When GdNi2Pd2In (space group Imm2) is calculated with GGA-PBEsol, the electronic DOS in a window of about ±0.4 eV centered on the Fermi energy is 0.682 states/eV per atom, the spin polarization P close to the Fermi level is -0.30 % and the largest atomic spin magnetic moment is 6.967 μ_B.